Calculations on the reaction O-H* + HfCp(NMe2)3 → O-Hf(C5H5)(NMe2)2* + HNMe2 (HfCp(NMe2)3 = (cyclopentadienyl)tris(dimethylamido)hafnium) at a full inhibitor layer of trimethoxy(phenyl)silane (bound by SiPh(OMe)3 + H* → SiC8H11O2* + CH4O; 2.5 per nm²), less one molecule per cell, on amorphous HfO2 with 6.7×10¹⁴ OH/cm² (1.19 nm² supercell) with optB88-vdW//r2SCAN+rVV10 (remark: not checked against measurements; a surface atom is drawn up, over an unknown barrier; one patch of a glass that a learned potential made; the reference layer relaxed to a lower form) yield an energy of the adsorbed products relative to the separated reactants of -1.01 eV and an E(separated products) − E(separated reactants) of -0.74 eV.

Calculations on the reaction [C4H11O3Si]* + Mo(CO)6 → [C4H11O3Si]Mo(CO)5* + CO at a full inhibitor layer of butyltrihydroxysilane (bound by Si(nBu)(OH)3 → SiC4H11O3* + ½ H2; 5.6 per nm²), less one molecule per cell, on bare TiN(100) surface (1.78 nm² supercell) with optB88-vdW//r2SCAN+rVV10 (remark: not checked against measurements) yield an energy of the adsorbed products relative to the separated reactants of 1.29 eV.